First-principles data

| compound | symmetry | system | measured | theory | remark | γ_surf [J/m2] |
|---|---|---|---|---|---|---|
| Ni2PAs | C2/m | (010) face, thickness t = 5.2 Å | - | r²SCAN | doubtful: it includes the strain energy of another functional's geometry | 1.22 |
| AgTlTe | Pnma | (010) face, thickness t = 7.3 Å | - | GGA-PBEsol | - | 0.29 |
| orthorhombic ZnSb | Pbca | (010) face, thickness t = 7.8 Å | - | PET-OMat-S+D3(BJ) (machine-learned potential) | - | 0.55 |
| NiCu5 | C2/m | (010) surface, 5.4 Å film | - | r²SCAN | doubtful: it includes the strain energy of another functional's geometry | 1.88 |
| Al3P2As | I-4m2 | (100) surface, 9.9 Å film | - | GGA-PBEsol | doubtful: it includes the strain energy of another functional's geometry | 0.92 |
| NaNO2 | Imm2 | (110) surface, 8.9 Å film | - | GGA-PBE | - | 0.16 |
| Ga2GeTe | R3m | (11-20) face, thickness t = 8.3 Å | - | GGA-PBE | doubtful: it includes the strain energy of another functional's geometry | 0.40 |
| LiBaBi | P-6m2 | (11-20) surface, 9.7 Å film | - | GGA-PBEsol | - | 0.63 |
| PtSb2 | P-3m1 | (11-20) face, thickness t = 7.9 Å | - | GGA-PBE | doubtful: it includes the strain energy of another functional's geometry | 0.83 |
| antifluorite Mg2Sn | - | (111) face, thickness t = 3.9 Å | - | r²SCAN | - | 0.56 |
| β-Sn | I41/amd | (001) surface, 12.9 Å film | Sn (I41/amd): mean surface energy = 0.685 J/m² (solid-vapour, at the melting point) | GGA-PBE | - | 0.36 |
| In | Cmce | (001) face, thickness t = 5.1 Å | In (I4/mmm): mean surface energy = 0.63 J/m² (generally measured just below the melting point) | DFT-LDA | doubtful: it includes the strain energy of another functional's geometry | 0.58 |
| BAl2As2Sb | Imm2 | (100) face, thickness t = 3.9 Å | - | DFT-LDA | doubtful: it includes the strain energy of another functional's geometry | 0.80 |
| YSc4N5 | C2/m | (100) face, thickness t = 9.3 Å | - | GGA-PBEsol | - | 3.05 |
| Sr2N | R-3m | (11-20) surface, 5.7 Å film | - | r2SCAN+D3(BJ) | doubtful: it includes the strain energy of another functional's geometry | 0.82 |
| CoWP | Pnma | (010) surface, 7.5 Å film | - | MACE-MPA-0 (machine-learned potential) | - | 2.28 |
| GeSi4C | Cm | (010) face, thickness t = 7.1 Å | - | DFT-LDA | doubtful: it includes the strain energy of another functional's geometry | 1.41 |
| CoCu | P-6m2 | (11-20) surface, 4.9 Å film | - | RPBE | doubtful: it includes the strain energy of another functional's geometry | 1.67 |
| In3P2Sb | I-4m2 | (100) face, thickness t = 6.5 Å | - | GGA-PBEsol | - | 0.59 |
| pyrite-type PdSe2 | - | (001) face, thickness t = 12.4 Å | - | GGA-PBEsol | - | 0.34 |
| CsGaS2-mC16 | C2/c | (001) face, thickness t = 8.3 Å | - | GGA-PBE | - | 0.36 |
| GeSc2Se2Te2 | Imm2 | (010) face, thickness t = 8.5 Å | - | PET-OMat-S (machine-learned potential) | - | 0.22 |
| CsCaBr3 | P63/mmc | (10-10) face, thickness t = 6.7 Å | - | DFT-LDA | doubtful: it includes the strain energy of another functional's geometry | 0.13 |
| In2AlSb3 | I-4m2 | (100) surface, 4.5 Å film | - | SevenNet-0 (machine-learned potential) | - | 0.30 |